Relaxed structures from a DFT study of C on Al's site next to Zn on Al's site in Al2O3 (R-3c)

They can include metastable forms, forms that only their symmetry keeps from distorting, and reference structures, such as a clean host or a free molecule. Many lattices were held, and may come from another functional. Learned potentials proposed many of the starting structures, and made any amorphous part.

A supercell with the defect (74 Al, 1 C, 114 O and 1 Zn atoms, charge +1, net moment 1 μB), relaxed in HSE06:
190
Lattice="4.7596 10.9917 -4.3321 7.1393 -9.6178 -4.3321 -11.8989 -1.374 -4.3321" pbc="T T T"
Al -0.01 -0.031 -11.098
Al -0.003 -2.762 -10.589
Al -2.387 1.371 -10.576
Al 2.375 1.384 -10.595
O -0.91 -4.167 -9.793
O -3.115 -2.887 -9.788
O -0.708 -1.267 -9.797
O 1.487 -0.013 -9.756
O 1.655 2.878 -9.751
O -0.901 4.164 -9.772
O -3.093 5.401 -9.753
O -3.112 -5.392 -9.742
O 1.651 -2.871 -9.742
O 4.03 -1.269 -9.743
O -3.294 -0.001 -9.747
O 6.207 -0.004 -9.739
O -0.728 1.267 -9.724
O 4.023 1.262 -9.746
O -3.096 2.865 -9.732
Al -4.762 -5.481 -8.904
Al 0.01 -5.512 -8.925
Al 2.401 -1.402 -8.907
Al 7.132 -1.378 -8.899
Al -4.765 2.732 -8.894
Al 4.766 2.745 -8.904
Al 0.01 2.794 -8.898
Al -2.374 6.88 -8.914
Al -2.414 -1.447 -8.846
Al -2.364 -4.139 -8.453
Al 0.108 -0.001 -8.503
Al -4.757 -8.23 -8.401
Al 2.383 -4.14 -8.431
Al -4.789 -0.014 -8.45
Al 4.75 -0.001 -8.41
Al 9.516 -0.003 -8.389
Al -2.37 4.147 -8.431
Al 2.401 4.117 -8.42
Al -4.753 8.237 -8.426
O -1.563 -0.113 -7.77
O -1.589 -2.691 -7.718
O -3.914 -1.386 -7.708
O -3.844 -9.62 -7.568
O -6.405 -8.352 -7.568
O -1.654 -8.357 -7.578
O 0.742 -6.778 -7.583
O -4.021 -6.733 -7.576
O -6.21 -5.464 -7.577
O -1.44 -5.507 -7.585
O 3.305 -5.495 -7.566
O 0.742 -4.268 -7.589
O -4.005 -4.193 -7.557
O 5.479 -4.218 -7.58
O -6.449 -2.633 -7.592
O 3.081 -2.643 -7.574
O 7.856 -2.639 -7.594
O 0.88 -1.377 -7.551
O 5.668 -1.38 -7.589
O 10.446 -1.383 -7.595
O -6.448 -0.125 -7.591
O 3.086 -0.12 -7.577
O 7.859 -0.112 -7.585
O -4.159 1.474 -7.592
O 0.737 1.491 -7.586
O 5.481 1.488 -7.595
O 10.246 1.492 -7.584
O 3.307 2.746 -7.582
O -6.241 2.76 -7.568
O 8.063 2.752 -7.581
O -1.36 2.88 -7.612
O -4.01 3.999 -7.569
O 0.779 4.047 -7.58
O 5.493 4.006 -7.586
O -6.399 5.607 -7.588
O -1.631 5.645 -7.603
O 3.133 5.613 -7.572
O -3.838 6.861 -7.586
O 0.954 6.909 -7.617
O -6.398 8.124 -7.602
O -1.687 8.146 -7.572
O -4.037 9.729 -7.584
Al -4.78 -2.665 -6.852
Zn -2.37 1.408 -6.881
Al -0.056 -2.811 -6.843
Al 9.512 -2.749 -6.751
Al -7.116 -6.861 -6.737
Al -2.373 -6.862 -6.742
Al 2.391 -6.884 -6.747
Al 4.744 -2.738 -6.743
Al -7.138 1.37 -6.748
Al 2.368 1.383 -6.737
Al 7.133 1.376 -6.741
Al -4.758 5.48 -6.744
Al 0.015 5.502 -6.746
Al 4.776 5.466 -6.709
Al -2.407 9.624 -6.714
Al -4.734 -5.455 -6.263
Al 0.013 -5.512 -6.269
Al -7.157 -1.371 -6.272
Al 2.341 -1.369 -6.254
Al 7.13 -1.371 -6.261
Al 4.753 2.738 -6.262
Al -9.513 2.75 -6.256
Al -0.017 2.752 -6.252
Al -2.384 6.864 -6.26
Al 7.153 6.858 -6.251
Al 2.377 -9.63 -6.22
Al 4.76 -5.483 -6.246
Al -4.744 2.72 -6.249
Al 2.396 6.872 -6.221
O 6.364 0.115 -5.462
O 4.028 -9.732 -5.399
O 1.658 -8.132 -5.424
O 6.41 -8.119 -5.395
O -0.915 -6.865 -5.411
O 3.838 -6.875 -5.42
O -3.079 -5.562 -5.418
O 1.652 -5.603 -5.414
O 6.408 -5.593 -5.395
O -0.723 -3.98 -5.415
O 4.015 -4.002 -5.416
O -5.401 -3.938 -5.41
O -8.058 -2.751 -5.422
O 1.358 -2.709 -5.407
O 6.205 -2.738 -5.41
O -3.036 -2.511 -5.365
O -10.252 -1.492 -5.419
O -5.467 -1.499 -5.416
O 3.997 -1.49 -5.422
C -2.394 -1.382 -5.38
O -1.094 -1.37 -5.404
O -7.87 0.102 -5.41
O 1.605 0.107 -5.406
O -5.667 1.335 -5.405
O -10.44 1.381 -5.4
O 3.811 1.369 -5.422
O -7.861 2.618 -5.413
O 1.642 2.639 -5.409
O 6.394 2.634 -5.435
O -5.477 4.219 -5.417
O -0.732 4.248 -5.409
O 4.029 4.228 -5.417
O -3.299 5.494 -5.416
O 1.459 5.506 -5.422
O 6.227 5.488 -5.407
O -0.722 6.767 -5.438
O 4.043 6.755 -5.411
O 1.657 8.355 -5.407
O 6.408 8.355 -5.439
O 3.84 9.623 -5.404
O -3.035 -0.277 -5.32
O -0.902 1.396 -5.328
O -3.147 2.607 -5.318
Al 4.759 -8.237 -4.556
Al 2.378 -4.126 -4.577
Al -9.522 -0.004 -4.571
Al 4.736 -0.003 -4.592
Al -2.384 4.133 -4.567
Al 2.376 4.125 -4.572
Al 4.769 8.24 -4.565
Al -2.31 -4.165 -4.514
Al -4.832 -0.034 -4.509
Al 0.01 0.092 -4.491
Al 2.386 -6.866 -4.087
Al 4.744 -2.746 -4.101
Al -7.152 1.371 -4.093
Al 2.383 1.388 -4.085
Al -0.009 5.496 -4.091
Al 4.758 5.494 -4.075
Al 0.046 -2.823 -4.022
Al -4.837 -2.746 -4.027
Al -2.327 1.464 -4.049
O 3.084 -2.858 -3.267
O 0.683 -1.262 -3.285
O 3.273 -0.004 -3.254
O -4.008 1.214 -3.275
O 3.098 5.38 -3.259
O 3.125 -5.382 -3.248
O 0.94 -4.16 -3.235
O -1.615 -2.849 -3.229
O -4.049 -1.297 -3.212
O -6.228 -0.009 -3.236
O -1.474 0.027 -3.213
O 0.741 1.272 -3.205
O -1.63 2.899 -3.208
O 3.104 2.861 -3.244
O 0.921 4.128 -3.244
Al 2.364 -1.375 -2.415
Al 0.015 2.773 -2.373
Al -2.378 -1.367 -2.342
Al -0.01 0.017 -1.88
